Calculated properties

crystal; symmetry; case; theory; remark; result
amorphous In-Ga-Zn oxide (In:Ga:Zn = 2:1:1); -; "O atom (bonded to 2 In and 1 Ga; to 3 In and 1 Ga without the defect; 2.30 Å from the defect) at an O vacancy (charge 0; the missing O was bonded to 2 In and 1 Ga; nearest metals Ga at 1.6 Å, In at 1.9 Å, In at 2.6 Å, Zn at 2.7 Å and Zn at 2.9 Å)"; DFT-r2SCAN; "not checked against measurements; a learned potential made the glass; with the core hole its sign may differ"; "O 1s binding energy shift in the initial-state approximation, relative to the O mean in the pristine film -0.39 eV; initial-state oxygen 1s core-electron binding energy minus that of the same atom without the defect -0.10 eV"
additional aluminum atom in the amorphous LaAlO3 matrix; -; charge state +3, averaged over cells; RPA on r2SCAN's orbitals; "not checked against measurements; a learned potential made the glass; a lower path may be missing; from 1 of 2 cells"; change from r2SCAN in the barrier to migrate 10 Å from the lowest site 0.23 eV
bare Si(100) p(2×2) surface with tilted dimers; -; "surface Si atom (bonded to 3 Si, and to Cl of the adsorbate; 0.4 Å below the adsorbate-free surface's top heavy atom; one of 2 alike) beside intact adsorbed AlMeCl2, areal coverage of 0.85 per square nanometer"; r2SCAN+rVV10; at best metastable, as a reacted form is lower; "smallest bond length d(Si–Si) 2.36 Å; largest bond length d(Si–Si) 2.40 Å; d(Si–Cl_ads) 2.36 Å"
an extra Ir atom in amorphous Al2O3; -; charge 0, mean over cells' lowest sites; r2SCAN+rVV10 on r2SCAN geometries; "not checked against measurements; a learned potential made the glass"; "solution energy relative to bulk Ir 4.33 eV; dissolution energy with respect to a free Ir atom -3.24 eV"
OH adsorbed on chlorinated monoclinic HfO2(-111), with 2.3 terminal Cl and 6.9 bridging Cl per nm²; -; coverage 0.76 per nm², intact; rev-vdW-DF2//r2SCAN+rVV10; "not checked against measurements; a bond of the surface opens"; adsorption energy (negative if bound) -2.23 eV
(101)-oriented α-cristobalite SiO2 with a single-silanol surface concentration of 4.9 × 10¹⁴ cm⁻²; -; "O atom (in Cl2HMoOS; bonded to Mo) of the adsorbed product of the step O-MoOCl3* + H2S → O-MoOCl2(SH)* + HCl (earlier: MoOCl4 binds at O-H and loses Cl as HCl), areal coverage of 0.61 per square nanometer"; r2SCAN+rVV10; the product may have lower forms; "O–Mo bond length 1.66 Å; vertical position with respect to the top non-H surface atom prior to adsorption 2.9 Å"
HCl adsorbed on the silicon-terminated (112) face of tetragonal MoSi2 already covered with 9.7 nitrogen atoms per square nanometer; -; simulation cell of 1.24 nm² in the surface plane; rev-vdW-DF2; "the surface itself rearranges; an adsorbed state may be short-lived; only a state on top of the layer, and a chemisorbed one may have been missed; the layer has a lower arrangement that the search missed; may include a further rebuilding of the surface"; intra-adsorbate Cl–H bond length 1.36 Å
a free-standing (111) film of 2 cation layers cut from polar orthorhombic (Pca21) Hf0.5Zr0.5O2; -; polar axis c, Hf and Zr in alternate planes, with 4 × (O replaced by 2 F) on each face per 45 Å² cell; one-shot HSE06 on r2SCAN+rVV10 orbitals and geometries; "not checked against measurements; it may have no barrier to the lower form; only metastable; the k-mesh can miss a band edge"; "ionization energy at the positive polar face 10.24 eV; IE of the P⁻ face 10.67 eV; electron affinity (EA) on the face with positive polarisation charge 4.46 eV; χ (P⁻ surface) 4.89 eV; calculated energy gap (counting any surface states) 5.77 eV"
a 3-atom Cu cluster on W(110), with half a layer of O in threefold hollows (2×1); -; unreacted with the surface; DFT-PBEsol; the same calculation in r2SCAN+rVV10 missed its lab check; energy of the heaped or upright form less the flat-lying form 0.99 eV
an isolated pair of neutral Li and Sc atoms; -; lowest electronic state found, relative to the separate atoms; scalar-relativistic r2SCAN; not checked against measurements; "interatomic potential energy U(r) at r = 0.7 Å 75.64 eV; interatomic potential energy U(r) at r = 0.8 Å 49.88 eV; interatomic potential energy U(r) at r = 0.9 Å 32.55 eV; interatomic potential energy U(r) at r = 1 Å 21.06 eV; interatomic potential energy U(r) at r = 1.1 Å 13.64 eV; interatomic potential energy U(r) at r = 1.2 Å 8.925 eV"
InGaZnO4 (amorphous, low density, 5.53 g/cm³); -; "O atom (bonded to 1 Ga and 2 Zn; 3.15 Å from the defect) at an O vacancy holding one H (charge +1; as H on metal; the missing O was bonded to 1 In, 1 Ga and 2 Zn; nearest metals Ga at 1.9 Å, Zn at 2.0 Å, In at 2.3 Å, Zn at 2.6 Å and Ga at 3.5 Å)"; HSE06 on r2SCAN geometries; "such values missed their lab check; a learned potential made the glass"; oxygen-17 quadrupolar coupling C_Q 4.57 MHz
stack of α-In2Se3-type In2S3 (fourfold side down), α-In2Se3-type In2S3 (fourfold side down) and α-In2Se3-type In2S3 (fourfold side up) (bottom to top) in AbBcA BcCaB CbAaC stacking; -; site letters run upward through the stack, cations lowercase and anions uppercase; DFT (LDA); "not checked against measurements; rough, as the gap is nearly or fully closed; the LDA lacks long-range dispersion"; interlayer binding energy per unit area per interface 10.19 meV Å⁻²
a-InGaZnO (In:Ga:Zn = 10:1:1); -; O atom (bonded to 2 In, 1 Ga and 1 Zn at 2.00 to 2.33 Å), quenched, defect-free, sample ID 1; r2SCAN with semicore states; "such values missed their lab check; a learned potential made the glass"; oxygen-17 quadrupolar coupling C_Q 4.26 MHz
polar o-phase Hf0.5Zr0.5O2 (Pca2_1) doped with La on 6.25% of cation sites, with 1.56% of the O sites vacant for charge compensation and a further 1.56% vacant uncompensated; -; zero external stress, one Hf15Zr15La2O62 SQS supercell, one domain, index 1 for the long axis and 3 for the polar axis, pointing along P relative to fluorite; DFT-HSE06; not checked against measurements; "piezoelectric charge constant d33 -2.1 pm/V; piezoelectric charge constant d31 -4.2 pm/V; piezoelectric charge constant d32 -2.5 pm/V; piezoelectric charge constant d15 -5.1 pm/V; piezoelectric charge constant d24 5.6 pm/V; effective piezoelectric coefficient d33,f of a clamped film along c -4.01 pm/V"
gas-phase dissociative ionization e⁻ + SnMe(OMe)3 → Sn(OMe)3⁺ + CH3 + 2 e⁻; -; -; PBE0-D3(BJ)//ωB97X-D3(BJ); not checked against measurements; thermochemical threshold at 0 K 10.38 eV
vitreous Si2N2O; -; reaction Si-N + H2 → Si-H + H-N of one molecule with one Si-N bond, at one 1.88 Å bond picked for a low transition state and for a low product, with the attacked Si bonded to 4 N, and the leaving N to 3 Si at angles of 89° and 156° to the bond, with the molecule beside it, before it reacts; r2SCAN+rVV10; a learned potential made the glass; "distance between the attacked Si and the leaving N 1.89 Å; d(Si–H) between the attacked atom and the attacking atom from the molecule 2.42 Å; H–H separation between the attacking and transferring atoms of the molecule 0.75 Å; r(leaving N···transferred H) 2.25 Å"
Hf impurity replacing Zr at the 180° DW on (010) in the polar o-phase (Pca2_1) of Hf0.5Zr0.5O2; -; tetragonal motif maintained, polar layers lined up, layer-by-layer cation alternation along the c axis, 0 charge state, defect at x = 0.5, y = 0, z = 0.5 of the nonpolar parent cell, 1 defect per 53 Å² of domain wall; r2SCAN on r2SCAN+rVV10 geometries; not checked against measurements; "E_b to the domain wall (positive if attractive) -0.001 eV; absolute domain-to-domain energy difference of the defect 0.001 eV"
wurtzite zinc oxide; P6_3mc; In_Zn, lowest-energy configuration for each charge state; DFT-HSE06; not checked against measurements; "shift of the defect formation energy on -1.5% hydrostatic volume change, q = +1, Fermi level pinned at the valence band maximum 117 meV; shift of the defect formation energy on +1.5% hydrostatic volume change, q = +1, Fermi level pinned at the valence band maximum -112 meV; change in defect formation energy at -2% biaxial strain in the (001) plane for charge state +1, with the Fermi level at the VBM 210 meV; change in defect formation energy at +2% biaxial strain in the (001) plane for charge state +1, with the Fermi level at the VBM -222 meV; ΔE_f (q = +1, E_F = E_VBM) at -1% strain under uniaxial stress along [100] 47 meV; ΔE_f (q = +1, E_F = E_VBM) at +1% strain under uniaxial stress along [100] -15 meV"
NH(a) → H(a) + N(a) dissociation step on the Si-terminated NbSi2(10-12) facet; -; -; rev-vdW-DF2; -; "N–H distance in the transition state, breaking bond 1.51 Å; rigid-slab imaginary frequency at the first-order saddle point, given as a positive number 1375 cm-1; net adsorbate charge at the transition state from Bader analysis -1.90 e; ZPE(TS) − ZPE(reactant state) -0.18 eV"
a-InGaZnO (In:Ga:Zn = 1:1:2); -; "O atom (bonded to 1 In, 2 Ga and 1 Zn; to 2 Ga and 1 Zn without the defect; 3.04 Å from the defect) at an O vacancy (charge 0; the missing O was bonded to 2 In and 2 Zn; nearest metals Zn at 1.7 Å, In at 2.2 Å, In at 2.6 Å, Zn at 3.0 Å and Ga at 3.1 Å)"; HSE06 on r2SCAN geometries; "such values missed their lab check; a learned potential made the glass"; oxygen-17 quadrupolar coupling C_Q 3.66 MHz
gaseous In(CH2tBu)Cl2⁺; -; doublet, cation of: dichloro(neopentyl)indium; ωB97X-D3(BJ); the ion is at best metastable; "In(center)–C(ligand) distance 2.376 Å; In(center)–Cl(ligand) distance 2.247 Å; C-In-Cl bond angle (min.) 105 degrees; widest angle at indium between In–C and In–Cl bonds 110 degrees; ∠Cl–In–Cl 144 degrees"
gaseous ZnH; -; -; PBE0-D3(BJ); -; "r(Zn-H) between the central atom and the ligand 1.599 Å; IAO partial charge of the central Zn atom 0.54 e; q_Bader(Zn), central atom 0.32 e"
fluorosilicate glass (SiOF) with 7% F (modelled as Si36F8O68); -; reaction Si-F + NH3 → Si-NH2 + HF of one molecule with one Si-F bond, at one 1.58 Å bond picked for a low product, with the attacked Si bonded to 1 F and 3 O, and the leaving F to 1 Si; rev-vdW-DF2 on r2SCAN+rVV10 geometries; "not checked against measurements; the glass is a bond-switching model"; energy of the unreacted molecule adjacent to the bond vs. the isolated molecule and guest-free glass -0.33 eV
an isolated pair of neutral He and Se atoms; -; lowest electronic state found, head-on collision, by centre-of-mass energy; scalar-relativistic LDA; not checked against measurements; "turning-point distance for a collision energy of 1000 eV 0.2336 Å; turning-point distance for a collision energy of 3000 eV 0.1336 Å"
interstitial H in amorphous Ga-Zn-O with an Ga/Zn atomic ratio of 2/1; -; 168-atom model no. 2, E_F = E_CBM, chemical potential from ½H2; HISS; "a learned potential made the glass; not checked against measurements"; "defect formation energy at the lowest-energy site, q = +1 -0.13 eV; formation energy at the energetically preferred site for net charge -1, taking only the hydride form for the -1 state -0.07 eV"
pair of neutral S and Sc atoms in vacuum; -; lowest state found, referenced to the free atoms; scalar-relativistic PBE0; not checked against measurements; "interatomic potential energy U(r) at r = 1 Å 74.67 eV; interatomic potential energy U(r) at r = 1.1 Å 47.36 eV; interatomic potential energy U(r) at r = 1.2 Å 30.82 eV; interatomic potential energy U(r) at r = 1.3 Å 19.57 eV; interatomic potential energy U(r) at r = 1.4 Å 11.55 eV; interatomic potential energy U(r) at r = 1.5 Å 5.630 eV"
Al dopant on the Zn sublattice at the (11-20)-plane 180° domain wall in wurtzite ZnO; -; armchair polarity inversion boundary, +1 charge state, one defect for every 116 Å² of boundary; r2SCAN on r2SCAN+rVV10 geometries; "not checked against measurements; uncorrected for its images' field, which can attract the wall"; "E_b to the domain wall (positive if attractive) 0.052 eV; absolute domain-to-domain energy difference of the defect 0.000 eV"
reaction NH3* + Cl* → NH2* + HCl* on Si-terminated CoSi2(111); -; -; harmonic transition-state theory on r2SCAN+rVV10//rev-vdW-DF2; "the same calculation in rev-vdW-DF2 missed its lab check on barriers; a lower minimum lies just before the saddle"; "log10 of the forward reaction rate per site in s⁻¹ at unit coverages and 200 °C 1.0; log10 of the forward reaction rate per site in s⁻¹ at unit coverages and 300 °C 3.1; log10 of the forward reaction rate per site in s⁻¹ at unit coverages and 400 °C 4.6"
GaMe3 adsorbed on hydroxylated rutile SnO2(110), with 4.7 terminal OH and 4.7 bridging OH per nm²; -; coverage 0.78 per nm², intact; HSE06-D3//r2SCAN+rVV10; "not checked against measurements; depends on the slab's thickness"; adsorption energy (negative if bound) -0.89 eV
a-InGaZnO (In:Ga:Zn = 3:1:2); -; "In atom (bonded to 5 O and 1 H; to 5 O without the defect; 2.06 Å from the defect) at interstitial H (charge -1; as H on metal; nearest metals In at 1.8 Å, In at 2.1 Å, Zn at 2.6 Å, Ga at 3.1 Å and In at 3.2 Å)"; DFT-r2SCAN; "not checked against measurements; a learned potential made the glass; usually not the lowest form at this charge; without the cell's charged background, about 0.2 eV higher per unit of positive charge; with the core hole its sign may differ"; "In 1s binding energy shift in the initial-state approximation, relative to the In mean in the pristine film -0.31 eV; initial-state indium 1s core-electron binding energy minus that of the same atom without the defect -0.31 eV"
the reaction MoO(OH)* → MoO* + OH* on Mo(111); -; -; r2SCAN+rVV10//rev-vdW-DF2; this method puts whole depositions too far uphill; reaction energy E_rxn, non-interacting separate adsorbates 0.41 eV
gaseous BEt2Cl; -; name: chlorodiethylborane; ωB97X-D3(BJ); -; "B(center)–C(ligand) distance 1.570 Å; B–Cl distance 1.775 Å; ∠C–B–C 124 degrees; C-B-Cl bond angle (min.) 117 degrees; widest angle at boron between B–C and B–Cl bonds 119 degrees"